Within r2SCAN meta-GGA, the (010) Ca2ZnSi3 surface in #69 (outermost layer 2 Ca, subsurface ZnSi3) is found to have a WF of 3.38 eV. Within r2SCAN meta-GGA, the (10-11) WC-type ruthenium monoboride surface (outermost layer B, subsurface Ru) is found to have a WF of 5.17 eV.